First-principles data

compound; space group; case; method; remark; result
Mn₂FeGe₃; Cmmm, orthorhombic; V(Ge)× (site 1 of 2), supercell of 36 atoms; r²SCAN+rVV10; -; "density of states within about 0.4 eV of the Fermi level 0.405 states/eV per atom; spin polarisation near the Fermi level -19.80 %; largest spin moment on one atom 2.774 μB"
TiCo; Pm-3m; -; PBEsol; -; "density of states within about 0.4 eV of the Fermi level 1.133 states/eV per atom; spin polarisation near the Fermi level 11.84 %; largest spin moment on one atom 0.768 μB"
Pt₄In; C2/c, monoclinic; Zn(In), 1 of 6 replaced; HSE06; -; density of states within about 0.4 eV of the Fermi level 0.460 states/eV per atom
Ta₄Co₇RuAl₄; P4̄3m, cubic; -; HSE06; -; "density of states within about 0.4 eV of the Fermi level 0.180 states/eV per atom; spin polarisation near the Fermi level 87.70 %; largest spin moment on one atom 1.393 μB"
PtAlO₄; I4₁md, tetragonal; V(Al)×, supercell of 24 atoms; LDA; -; density of states within about 0.4 eV of the Fermi level 0.609 states/eV per atom
L12 titanium trialuminide; -; Cd(Ti), 1 of 8 replaced; PBEsol; -; density of states within about 0.4 eV of the Fermi level 0.521 states/eV per atom
Co2HfSi2; I4/mmm; Ir substituting for Co, 1 in 10; HSE06; -; density of states within about 0.4 eV of the Fermi level 0.287 states/eV per atom
Pd7Cu4In; P-1; neutral Pd-on-Cu antisite (next to 3 Cu and 9 Pd), 24-atom cell; HSEsol; doubtful: the average over energy may be far from the value at the Fermi level itself, and can even change the other way; density of states within about 0.4 eV of the Fermi level 0.326 states/eV per atom